DFT results

Q: What does HSE06 give for the (11-20) facet of rhombohedral Zn5S2SeTe2 (R3m) (8.1 Å thick film)?
A: The average distance from each atom to its closest neighbor is 2.408 Å, the slab thickness between the outermost nuclei is 7.143 Å and the minimum nearest-neighbour distance is 2.263 Å.

Q: What does r2SCAN give for the (010) facet of monoclinic Ag2Al (Cm) (7.3 Å thick film)?
A: The average distance from each atom to its closest neighbor is 2.709 Å, the slab thickness between the outermost nuclei is 5.798 Å and the minimum nearest-neighbour distance is 2.652 Å.

Task: estimate the HSE06 result for the (100) surface of HgZn2Te3 (I-4m2) (4.4 Å film).
Answer: average distance from each atom to its closest neighbor 2.615 Å, slab thickness between the outermost nuclei 2.748 Å and minimum nearest-neighbour distance 2.579 Å

Q: What does r2SCAN give for the (110) surface of CaSc4Pd5 (P4/mmm) (9.4 Å film)?
A: The average distance from each atom to its closest neighbor is 2.728 Å, the slab thickness between the outermost nuclei is 7.729 Å and the minimum nearest-neighbour distance is 2.615 Å.

Task: estimate the PBEsol result for the (100) facet of tetragonal Ag4Cu (P4/nmm) (5.7 Å thick film).
Answer: average distance from each atom to its closest neighbor 2.635 Å, slab thickness between the outermost nuclei 5.367 Å and minimum nearest-neighbour distance 2.387 Å

Task: estimate the HSE06 result for the (11-20) surface of NaYSSe (R3m) (4.0 Å film).
Answer: average distance from each atom to its closest neighbor 2.639 Å, slab thickness between the outermost nuclei 2.481 Å and minimum nearest-neighbour distance 2.553 Å

Task: estimate the HSE06 result for the (100) facet of monoclinic TlCuBiCl6 (C2) (3.5 Å thick film).
Answer: average distance from each atom to its closest neighbor 2.441 Å, slab thickness between the outermost nuclei 3.083 Å and minimum nearest-neighbour distance 2.210 Å

Q: What does PBEsol give for a (010) slab of TiV6Mo5 (≈13-Å-thick layer, film plane {110} in the underlying cubic frame, outermost V exchanged for W)?
A: The average distance from each atom to its closest neighbor is 2.621 Å, the vertical distance between the top and bottom atoms is 10.84 Å and the d_NN between a substituted site and the rest of the film is 2.629 Å.

Q: What does HSE06 give for the (001) facet of triclinic Cd2CuP2O8 (P-1) (19.5 Å thick film)?
A: The average distance from each atom to its closest neighbor is 1.669 Å, the slab thickness between the outermost nuclei is 17.61 Å and the minimum nearest-neighbour distance is 1.520 Å.

Task: estimate the PBEsol result for the (110) facet of tetragonal CrCo5Ga4 (P4/mmm) (6.0 Å thick film).
Answer: average distance from each atom to its closest neighbor 2.394 Å, slab thickness between the outermost nuclei 4.388 Å and minimum nearest-neighbour distance 2.271 Å

Task: estimate the PBEsol result for a (001) film of CaRhSn2 (about 15 Å thick, with In for the outermost Sn).
Answer: average distance from each atom to its closest neighbor 2.761 Å, vertical distance between the top and bottom atoms 14.19 Å and d_NN between a substituted site and the rest of the film 2.690 Å

Q: What does r2SCAN give for the (10-10) facet of hexagonal La2Cu3Si (P63/mmc) (14.3 Å thick film)?
A: The average distance from each atom to its closest neighbor is 2.670 Å, the slab thickness between the outermost nuclei is 13.11 Å and the minimum nearest-neighbour distance is 2.482 Å.

Q: What does r2SCAN give for the (100) facet of tetragonal Sr2CuOsO6 (I4/m) (5.3 Å thick film)?
A: The average distance from each atom to its closest neighbor is 1.902 Å, the slab thickness between the outermost nuclei is 5.784 Å and the minimum nearest-neighbour distance is 1.723 Å.

Q: What does PBEsol give for a (010) film of Cd4ZnS5 (about 10 Å thick ({110} on the underlying cubic axes), with Se for the outermost S)?
A: The average distance from each atom to its closest neighbor is 2.446 Å, the vertical distance between the top and bottom atoms is 8.808 Å and the d_NN between a substituted site and the rest of the film is 2.551 Å.

Task: estimate the r2SCAN result for the (10-11) facet of rhombohedral RhPt4 (R-3m) (7.1 Å thick film).
Answer: average distance from each atom to its closest neighbor 2.668 Å, slab thickness between the outermost nuclei 6.273 Å and minimum nearest-neighbour distance 2.635 Å

Q: What does r2SCAN give for the (100) facet of monoclinic Na3VBr6 (C2) (6.7 Å thick film)?
A: The average distance from each atom to its closest neighbor is 2.633 Å and the minimum nearest-neighbour distance is 2.426 Å.